* TiSi₂ (titanium disilicide) (Fddd), one He atom captured by the Ti monovacancy: RPBE on rescaled r2SCAN geometries (remark: not checked against measurements) log10 of the vacancies per host atom needed to trap half of the He (100 °C) -36.7, log10 of the vacancies per host atom needed to trap half of the He (400 °C) -20.2, log10 of the vacancies per host atom needed to trap half of the He (800 °C) -12.5
* CuAl₂ (copper dialuminide) (I4/mcm), one He atom captured by the Cu monovacancy: RPBE on rescaled r2SCAN geometries (remark: not checked against measurements) log10 of the vacancies per host atom needed to trap half of the He (100 °C) -9.1, log10 of the vacancies per host atom needed to trap half of the He (400 °C) -5.7, log10 of the vacancies per host atom needed to trap half of the He (800 °C) -4.1
* Ir (iridium) (Fm-3m), He–vacancy complex: RPBE on rescaled r2SCAN geometries (remark: not checked against measurements) log10 of the vacancies per host atom needed to trap half of the He (100 °C) -65.2, log10 of the vacancies per host atom needed to trap half of the He (400 °C) -35.6, log10 of the vacancies per host atom needed to trap half of the He (800 °C) -21.8
* NiSi (Pnma), He trapped at a vacancy of Si: PBEsol on rescaled r2SCAN geometries (remark: not checked against measurements) log10 of the vacancies per host atom needed to trap half of the He (100 °C) -31.7, log10 of the vacancies per host atom needed to trap half of the He (400 °C) -18.0, log10 of the vacancies per host atom needed to trap half of the He (800 °C) -11.6
* W (tungsten) (Im-3m), He–vacancy complex: r2SCAN+rVV10 on rescaled r2SCAN geometries (remark: not checked against measurements) log10 of the vacancies per host atom needed to trap half of the He (100 °C) -64.9, log10 of the vacancies per host atom needed to trap half of the He (400 °C) -35.6, log10 of the vacancies per host atom needed to trap half of the He (800 °C) -22.0